Formula  Space group  Case  Method  Remark  ΔEf [eV]
SnGe2SiO8  Cmm2  neutral O vacancy (next to 2 Ge and 1 Sn), 24-atom cell, from the pure elements  DFT (LDA)  doubtful: it includes the strain energy of another functional's geometry  4.47
Cd2AsI  R3m, No. 160  neutral Cd antisite on the As site, pure-element reservoirs, 28-atom supercell  DFT (PBEsol)  -  1.63